{"formula": "Fe2CoNi", "sg": "Pmm2", "case": "under +2.4% shear between [001] and [010]", "xc": "PBE", "magnetic moment [μB/atom]": 1.82}